Simulation summary

compound; system; functional; remark; result
Co(0001) (clean surface); "MoO2Cl2 adsorbed on a full inhibitor layer of butanethiol (bound by BuSH → C4H9S* + ½ H2; 6.1 per nm²), less one molecule per cell,, 1.47 nm² cell, gas at 10 Pa"; transition-state theory on r²SCAN+rVV10; "not checked against measurements; with estimated vibrations"; log₁₀ of the equilibrium fractional surface coverage of the undissociated molecule at 400 °C, reactions excluded 0.0
amorphous SiO2 with 4.1 OH per nm²; butylphosphonic acid adsorbed, 1.45 nm² cell, gas at 10 Pa; transition-state theory on ωB97M-V//r²SCAN+rVV10; "not checked against measurements; one patch of a glass that a learned potential made; the slab has a lower form"; log₁₀ of the equilibrium fractional surface coverage of the undissociated molecule at 250 °C, reactions excluded -2.0
amorphous WO₃ with 4.1 OH/nm² (model of the native oxide on W); "bis(ethylcyclopentadienyl)ruthenium adsorbed on a full inhibitor layer of acetic acid (bound by AcOH + OH* → C2H3O2* + H2O; 3.4 per nm²), 1.46 nm² cell, gas at 10 Pa"; transition-state theory on optB88-vdW//r²SCAN+rVV10; "not checked against measurements; may be too low, as electrons probably enter the slab's coarsely sampled conduction band; one patch of a glass that a learned potential made; with estimated vibrations"; log₁₀ of the equilibrium fractional surface coverage of the undissociated molecule at 250 °C, reactions excluded -3.8
amorphous HfO₂ surface with an OH density of 6.7 nm⁻²; "tetrakis(dimethylamido)hafnium adsorbed on a full inhibitor layer of pivalic acid (bound by tBuCOOH + OH* → C5H9O2* + H2O; 3.3 per nm²), 1.19 nm² cell, gas at 10 Pa"; transition-state theory on ωB97M-V//r²SCAN+rVV10; "not checked against measurements; one patch of a glass that a learned potential made; with estimated vibrations"; log₁₀ of the equilibrium fractional surface coverage of the undissociated molecule at 250 °C, reactions excluded -9.2
Cu(111) (clean surface); "tetrakis(dimethylamido)hafnium adsorbed on a full inhibitor layer of butylphosphonic acid (bound by BuPO3H2 → PC4H10O3* + ½ H2; 5.4 per nm²), less one molecule per cell,, 1.48 nm² cell, gas at 10 Pa"; transition-state theory on r²SCAN+rVV10; "not checked against measurements; the reference layer relaxed to a lower form; with estimated vibrations"; log₁₀ of the equilibrium fractional surface coverage of the undissociated molecule at 250 °C, reactions excluded -10.8
amorphous Si₃N₄ film surface with NH₂ and NH site densities of 4.3 and 4.3 nm⁻², respectively; "tetrakis(tert-butoxo)hafnium adsorbed on a full inhibitor layer of acetic acid (bound by AcOH + NH2* → C2H3O2* + NH3; 4.3 per nm²), 1.16 nm² cell, gas at 10 Pa"; transition-state theory on rev-vdW-DF2//r²SCAN+rVV10; "not checked against measurements; crowded by its periodic images; one patch of a glass that a learned potential made; the slab has a lower form; with estimated vibrations"; log₁₀ of the equilibrium fractional surface coverage of the undissociated molecule at 250 °C, reactions excluded -10.6
W(110) (clean surface); "tris(dimethylamino)silane adsorbed on a full inhibitor layer of (dimethylamino)trimethylsilane (bound by SiMe3(NMe2) → SiC5H14N* + ½ H2; 2.0 per nm²), less one molecule per cell,, 1.48 nm² cell, gas at 10 Pa"; transition-state theory on rev-vdW-DF2//r²SCAN+rVV10; "not checked against measurements; with estimated vibrations"; log₁₀ of the equilibrium fractional surface coverage of the undissociated molecule at 250 °C, reactions excluded -6.1
bare Si(100) in the p(2×2) buckled-dimer reconstruction; AsH3 adsorbed, 1.18 nm² cell, gas at 10 Pa; transition-state theory on rev-vdW-DF2//r²SCAN+rVV10; this method missed its lab check on desorption; log₁₀ of the equilibrium fractional surface coverage of the undissociated molecule at 250 °C, reactions excluded -4.1
bare (100)-oriented Si₀.₅Ge₀.₅ surface reconstructed into a p(2×2) pattern of tilted dimers; PH3 adsorbed, 1.22 nm² cell, gas at 10 Pa; transition-state theory on r²SCAN+rVV10; "not checked against measurements; one random arrangement of the alloy"; log₁₀ of the equilibrium fractional surface coverage of the undissociated molecule at 250 °C, reactions excluded -0.3
bare C54 TiSi₂(001) surface; dichlorobis(cyclopentadienyl)hafnium adsorbed, 1.57 nm² cell, gas at 10 Pa; transition-state theory on rev-vdW-DF2//r²SCAN+rVV10; "not checked against measurements; the adsorbed molecule has a nearly broken bond; the slab has a lower form"; log₁₀ of the equilibrium fractional surface coverage of the undissociated molecule at 250 °C, reactions excluded 0.0
amorphous Al2O3 with 7.2 OH per nm²; "tricarbonyl(trimethylenemethane)ruthenium adsorbed on a full inhibitor layer of acetic acid (bound by AcOH + OH* → C2H3O2* + H2O; 5.4 per nm²), less one molecule per cell,, 1.11 nm² cell, gas at 10 Pa"; transition-state theory on optB88-vdW//r²SCAN+rVV10; "not checked against measurements; one patch of a glass that a learned potential made; the reference layer relaxed to a lower form; the slab has a lower form; with estimated vibrations"; log₁₀ of the equilibrium fractional surface coverage of the undissociated molecule at 250 °C, reactions excluded -7.0
Ru(0001) (clean surface); "TiCl4 adsorbed on a full inhibitor layer of acetic acid (bound by AcOH → C2H3O2* + ½ H2; 7.6 per nm²), less one molecule per cell,, 1.57 nm² cell, gas at 10 Pa"; transition-state theory on rev-vdW-DF2//r²SCAN+rVV10; "not checked against measurements; with estimated vibrations"; log₁₀ of the equilibrium fractional surface coverage of the undissociated molecule at 250 °C, reactions excluded -7.4
model native oxide of Cu: Cu₂O(100), bridging OH coverage 5.6 per nm²; MoCl5 adsorbed, 1.43 nm² cell, gas at 10 Pa; transition-state theory on r²SCAN+rVV10; "not checked against measurements; an electron probably moves on adsorption; includes a rearrangement of the surface"; log₁₀ of the equilibrium fractional surface coverage of the undissociated molecule at 250 °C, reactions excluded 0.0
hydroxylated monoclinic ZrO2(-111), with 4.5 bridging OH per nm², carrying the product of O-H* + RuCp2 → O-Ru(C5H5)* + CpH; H2 adsorbed, 1.33 nm² cell, gas at 10 Pa; transition-state theory on ωB97M-V//r²SCAN+rVV10; "not checked against measurements; the precursor's own reaction is doubtful"; log₁₀ of the equilibrium fractional surface coverage of the undissociated molecule at 250 °C, reactions excluded -8.2
bare TiN(100); "tetrakis(dimethylamido)hafnium adsorbed on a full inhibitor layer of pyridine (bound by pyridine → C5H4N* + ½ H2; 4.5 per nm²), less one molecule per cell,, 1.78 nm² cell, gas at 10 Pa"; transition-state theory on r²SCAN+rVV10; "not checked against measurements; its electronic state is in doubt; with estimated vibrations"; log₁₀ of the equilibrium fractional surface coverage of the undissociated molecule at 250 °C, reactions excluded -9.3
bare Mo(110); bis(dimethylamino)dimethylsilane adsorbed, 1.12 nm² cell, gas at 10 Pa; transition-state theory on rev-vdW-DF2//r²SCAN+rVV10; "this method missed its lab check on desorption; crowded by its periodic images"; log₁₀ of the equilibrium fractional surface coverage of the undissociated molecule at 250 °C, reactions excluded -2.0